Calculated properties

| compound | space group | functional | result | experiment |
|---|---|---|---|---|
| BaSr3N2Cl2 | R3m, no. 160 | hybrid DFT (HSE06) | theoretical smallest valence-to-conduction band separation at the same k-point 2.37 eV | - |
| KCu3Se3 | Pm-3n, no. 223 | DFT (r2SCAN) | D_calc 5.00 g/cm^3; signed distance to the hull of all other phases (positive above) 12 meV/atom; crystal binding energy relative to isolated atoms 3.38 eV per atom; electronic DOS g(EF) 0.65 per eV per atom | - |
| Ba3Pt4Sb2 | P-62m, no. 189 | r²SCAN+rVV10 | net magnetization 0.00 Bohr magnetons per atom | - |
| BaGa2H2 | P-3m1, no. 164 | r²SCAN+D3 | net magnetization 0.00 Bohr magnetons per atom | - |
| Li4WO5 | P-1, no. 2 | r²SCAN+U, harmonic | lowest optical phonon frequency at Γ from r2SCAN+U (negative if imaginary) 71 cm-1; highest Γ-point phonon frequency without LO-TO splitting (r2SCAN+U) 841 cm-1; minimum phonon frequency over cell-doubling q-points calculated with r2SCAN+U (negative values indicate imaginary modes) 44 cm-1; r2SCAN+U most negative phonon frequency (0 if no imaginary modes) 0 cm-1; phonon ω_max (r2SCAN+U) 860 cm-1; ⟨ωph⟩ (r2SCAN+U) 390 cm-1 | - |
| NbS2 | R3m, no. 160 | DFT (r2SCAN) | D_calc 4.27 g/cm^3; signed distance to the hull of all other phases (positive above) 20 meV/atom; crystal binding energy relative to isolated atoms 5.31 eV per atom; electronic DOS g(EF) 0.64 per eV per atom | NbS2 (phase not stated): density 4.4 g/cm³, cohesive energy 5.68 eV per atom |
| Fr2SiCl6 | Fm-3m, no. 225 | r²SCAN+rVV10 | theoretical smallest valence-to-conduction band separation at the same k-point 3.78 eV | - |
| Li2PdTe | F-43m, no. 216 | r²SCAN+rVV10 | V/N 16.5 A^3/atom | - |